Computed values

| Compound | Space group | System | Functional | Remark | Result |
|---|---|---|---|---|---|
| gaseous AsH2(NHtBu) | - | name: (tert-butylamino)arsine | r2SCAN-D4//ωB97X-D3(BJ) | not checked against measurements | vertical ionization energy 8.45 eV |
| CH3C(O)O_ads on molybdenum (111) | - | - | rev-vdW-DF2 | this method missed its lab check | formation energy (against CH4(g), H2O(g) and H2(g)) -0.02 eV |
| 2H-WSe2 | P63/mmc | N on Se's site next to a vacancy of Se, 2H polytype, at the measured lattice, charge +1, atom: Se with 3 W at 2.50 to 2.55 Å, 3.2 Å from the defect | r2SCAN ΔSCF | such values missed their lab check, which had only other elements | core-level Se 3d binding-energy shift (relative to the perfect crystal) 0.49 eV; initial-state part of the Se 3d shift (relative to the perfect crystal) 0.52 eV; final-state (screening) part of the Se 3d shift (relative to the perfect crystal) -0.03 eV |
| a free-standing (110) film of 2 cation layers cut from tetragonal (P42/nmc) Hf0.5Zr0.5O2 | - | indexed on a 3.6 × 3.6 × 5.2 Å cell, Hf and Zr in alternate planes, bare, held to its symmetry | r2SCAN+rVV10 | not checked against measurements; keeps its phase only while its symmetry is held | surface energy (mean of both faces) 3.26 J/m²; energy relative to the bulk monoclinic (P21/c) phase 2760.1 meV per cation; energy above the lowest structure found for this film 1386 meV per cation; magnitude of the difference between its faces' vacuum levels 0.00 eV |
| H2O adsorbed on a clean amorphous HfO2 surface | - | coverage 0.84 per nm², reacted: split into OH (on Hf) and H (on O), 1 O-H bond opened | RPBE-D3//r2SCAN+rVV10 | not checked against measurements; one small patch, and a learned potential made the glass; other products may be lower | reactive adsorption energy from the gas (negative if exothermic) -1.48 eV |
| amorphous In-Ga-Zn oxide (In:Ga:Zn = 1:3:2) | - | Zn atom (neighbours O at 1.98, 2.07 and 2.14 Å; H at 1.86 Å; nearest metal Ga at 2.50 Å; 1.41 Å from the defect) at an O vacancy holding one H (charge -1; as H on metal; the missing O was bonded to 1 In, 1 Ga and 2 Zn; nearest metals Zn at 1.4 Å, Ga at 1.6 Å, Zn at 2.3 Å, In at 2.4 Å and Ga at 3.4 Å) | r2SCAN ΔSCF | not checked against measurements; a learned potential made the glass; it may ionize in a larger cell; metals trap two of the electrons, and in HSE06 such forms are almost never as stable as charge +1; without the cell's charged background, about 0.2 eV higher per unit of positive charge | core-level Zn 2p binding-energy shift (relative to its element's mean in the defect-free film) -0.33 eV |
| an interstitial N2 molecule in amorphous In-Ga-Zn oxide (In:Ga:Zn = 2:1:2) | - | at a site beside a void where it rests at charge 0 as an N2 molecule, with N bonded to In at 2.48 Å, and N bonded to Zn at 2.38 Å, Fermi level at the conduction band minimum, against N2 gas | r²SCAN | a learned potential made the glass; not checked against measurements; without dispersion; one site in one model; includes a lasting rearrangement of the glass | formation energy (charge 0) 1.18 eV |
| AlAs | - | Al-site Ga, neutral | r²SCAN | - | on-site force constant of Ga (in any direction) 9.3 eV/Å² |
| tetragonal (P4mm) PbTiO3(001) sandwiched between RuO2-terminated SrRuO3(001) electrodes under short-circuit conditions | - | 17 cation planes thick, ending in PbO, cubic perovskite SrRuO3 strained to fit the film, abrupt single-domain model, with Ba in place of all the outermost cations at its top interface, polarized toward the top interface, at the interface that the polarization points away from | r2SCAN+rVV10 | not checked against measurements | distance from the film's outermost cations to the electrode's first plane 2.25 Å; buckling of the electrode's first plane 0.10 Å; Bader charge of the nearer half of the electrode -0.14 e/nm²; mean Bader charge of the film's outermost O -1.13 e; greatest height of the film's O beyond its outermost cations 0.22 Å |
| gaseous CH2FCCH2 | - | - | ωB97M-V//ωB97X-D3(BJ) | not checked against measurements | adiabatic electron affinity (the anion is in loosely held pieces) 2.16 eV |
| SiHCl on Si-terminated RhSi(011) (MnP prototype, axes b < a < c) | - | - | rev-vdW-DF2 | - | net Bader charge on the adsorbate 0.42 e; work function change on adsorption (one adsorbate per 1.58 nm²) 0.08 eV; highest harmonic wavenumber of the adsorbate 2100 cm-1 |
| Ta adatom on a free-standing 1H-WS2 monolayer containing a single top-layer S vacancy | - | - | r2SCAN+rVV10 | not checked against measurements; from below, a trap on the path costs more to leave | barrier to pass through the sheet from where it lands (from above) 4.16 eV; barrier to pass through the sheet from where it lands (from below) 0.85 eV |
| clean α-Al2O3(0001) | - | etch step *AlF2 + HF(g) → *AlF2-F + H (on 1 O) (HF splitting its H-F bond; once the site has reacted with 2 HF), 1.37 nm² cell | rev-vdW-DF2//r2SCAN+rVV10 | not checked against measurements | reaction energy (from the separated reactants to the product) -3.19 eV |
| YF3(010) | - | ligand transfer F* + Hhfac → hfac* + HF, which hands hfac to a top Y atom (originally bonded to 8 F), 1.66 nm² cell | transition-state theory on ωB97M-V//r2SCAN+rVV10 | r2SCAN+rVV10 missed its lab check on barriers; the products lie above the transition state | log10 of the rate of crossing the barrier in s⁻¹ (from the gas at 1 Torr, per free site, 250 °C) 4.4; log10 of the rate of crossing the barrier in s⁻¹ (from the gas at 1 Torr, per free site, 350 °C) 3.7; log10 of the rate constant of crossing the barrier in s⁻¹ (from the adsorbed state, 150 °C) 4.9; log10 of the rate constant of crossing the barrier in s⁻¹ (from the adsorbed state, 250 °C) 6.5; log10 of the rate constant of crossing the barrier in s⁻¹ (from the adsorbed state, 350 °C) 7.6 |
| neutral S atom interacting with a neutral As atom in vacuum | - | lowest electronic state found, spin-unrestricted | scalar-relativistic r2SCAN | - | expectation value of S² (0.5 Å apart) 3.76; expectation value of S² (0.6 Å apart) 3.75; expectation value of S² (0.7 Å apart) 0.77; expectation value of S² (0.8 Å apart) 0.76; expectation value of S² (0.9 Å apart) 0.76; expectation value of S² (1 Å apart) 0.76 |
| dissociation of Al(N(CH3)2)Cl* into Al(N(CH3)2)* and Cl* on Al/Co-terminated CoAl(110) | - | - | rev-vdW-DF2 | this method puts whole depositions too far uphill | reaction energy (each species adsorbed separately) 0.04 eV |
| gaseous Si(NH2)3(NHC6H5) | - | - | ωB97X-D3(BJ) | - | dipole moment 1.92 D |
| clean cobalt (0001) surface | - | reaction Ru(EtCp)2 → C14H17Ru* + H* (by C-H scission; Ru(EtCp)2 = bis(ethylcyclopentadienyl)ruthenium) at a full inhibitor layer of ethanol (bound by EtOH → C2H5O* + ½ H2; 5.4 per nm²), 1.47 nm² cell, gas at 10 Pa | transition-state theory on optB88-vdW//r2SCAN+rVV10 | not checked against measurements; a product has no bond to the surface, and might desorb; an unconfirmed saddle; assumes that the H is carried off; the inhibitors move aside, over an unknown barrier; with estimated vibrations | log10 of the net rate per site in s⁻¹, ignoring competing reactions (150 °C) -23.8; log10 of the net rate per site in s⁻¹, ignoring competing reactions (250 °C) -19.5; log10 of the net rate per site in s⁻¹, ignoring competing reactions (350 °C) -16.5 |
| 4-atom Ni cluster on α-SiO2(101) (cristobalite) with a surface F density of 4.9 nm⁻² | - | unreacted with the surface | r2SCAN+rVV10 | this method missed its lab check | energy of the heaped or upright form less the flat-lying form -0.73 eV |
| gas-phase dissociation Nb(NtBu)(NEt2)⁺ (rearranged) → Nb(NtBu) + NEt2⁺ (rearranged) | - | - | ωB97M-V//ωB97X-D3(BJ) | not checked against measurements | dissociation energy at 0 K 3.07 eV |
| Au | #225 | free-standing 0.62 nm thick (100) film, 3 atomic layers | PBEsol on rescaled r2SCAN geometries | not checked against measurements | excess energy over the bulk crystal (0 K) 0.417 eV/atom; excess energy per nominal surface area (0 K) 1.20 J/m² |
| gaseous SnClI2 | - | name: chlorodiiodotin | ωB97X-D3(BJ) | - | Sn-Cl distance 2.327 Å; Sn-I distance (center to ligand) 2.645 Å; Cl-Sn-I angle 107 degrees; I-Sn-I angle 110 degrees |
| tetragonal Hf0.5Zr0.5O2 (P42/nmc) whose cation sites are 3.12% La and 3.12% Gd and whose O sites are 1.56% vacant for charge compensation | - | stress-free, one quasi-random Hf15Zr15LaGdO63 cell | r2SCAN+rVV10 | not checked against measurements; the tetragonal cell is distorted, and is tetragonal only on average | shortest edge of the pseudocubic cell 5.108 Å; middle edge of the pseudocubic cell 5.110 Å; longest edge of the pseudocubic cell 5.194 Å |
| CH2C(O)O_ads on iridium (211) | - | - | RPBE//rev-vdW-DF2 | the same calculation in rev-vdW-DF2 missed its lab check | formation energy (against CH4(g), H2O(g) and H2(g)) 3.16 eV |
| amorphous In-Ga-Zn oxide (In:Ga:Zn = 1:3:6) | - | Zn atom (neighbours O at 1.90, 2.00 and 2.00 Å; nearest metal Zn at 2.84 Å; 1.88 Å from the defect) at an O vacancy (charge +1; the missing O was bonded to 1 Ga and 3 Zn; nearest metals Zn at 1.7 Å, Zn at 1.9 Å, Zn at 2.2 Å, Zn at 2.9 Å and Ga at 2.9 Å) | LAK on r2SCAN geometries | not checked against measurements; a learned potential made the glass; the isotropic part lacks core polarization; this form is never the stable one in HSE06 | isotropic ⁶⁷Zn hyperfine coupling 91.0 MHz; principal ⁶⁷Zn hyperfine value (smallest in size) 83.0 MHz; principal ⁶⁷Zn hyperfine value (middle in size) 86.0 MHz; principal ⁶⁷Zn hyperfine value (largest in size) 103 MHz |
| Ta(110) with a top layer of composition Ta0.75Ru0.25 | - | - | GGA-PBEsol | the added element's arrangement is assumed | work function 4.62 eV |
| B4C | Cm | interstitial As | HSE | a lower state may be missing; the host's gap may be too narrow; the guest may have taken a host atom's site; this method missed its lab check | transition level above valence band (+1/-1) 1.80 eV; transition level below conduction band (+1/-1) 2.00 eV |
| F on O's site in amorphous In-Zn oxide (In:Zn = 1:5) | - | at an O site originally bonded to Zn at 1.96 Å, Zn at 1.99 Å, Zn at 2.01 Å, Zn at 2.09 Å, Fermi level at the conduction band minimum, against ½F2 and ½O2 | DD-PBE0 | a learned potential made the glass; not checked against measurements; one site in one model; includes a lasting rearrangement of the glass | formation energy (charge -1) 0.60 eV |
| Si | - | Na at a substitutional site | r2SCAN with HSE06 band edges | - | zero phonon line (electron capture at charge +1) 0.65 eV; relaxation energy (electron capture at charge +1) 0.05 eV; emission width at 300 K (electron capture at charge +1) 0.12 eV |
| vacant O site near the boundary between non-crystalline HfO2 and non-crystalline Al2O3 | - | 1.9 Å into the amorphous Al2O3 from interface 2, at a site bonded to 3 Al + 1 Hf | r²SCAN | one site in one model; a metastable level in HSE06; not converged with the cell's size; the same calculation in HSE06 missed its lab check | transition level above valence band of amorphous HfO2 (+1/0) 2.37 eV |
| aqueous ligand exchange reaction [MoO4]²⁻ + C3H6O3 → [MoO3(C3H4O3)]²⁻ + H2O | - | ligand, in any protonation state: L-lactate | LC-ωPBE-D3(BJ)/SMD//B3LYP-D4 with no outer waters | not checked against measurements, and ωB97M-V/SMD's mean absolute error on binding constants is 8.1 log units | log10 of the equilibrium constant at 25 °C 6.3 |
| CH3CH(CH3)NC(CH3)NC(CH2)CH3* on the Ni-terminated δ-Ni2Si(100) surface (axes b < a < c) | - | - | rev-vdW-DF2 | this method missed its lab check | formation energy (against CH4(g), NH3(g) and H2(g)) 5.63 eV |